| compound | symmetry | theory | volume [Å³/atom] |
|---|---|---|---|
| ZnHg₇Se₄Te₄ | P3m1, #156 | Stillinger-Weber (force field) | 30 |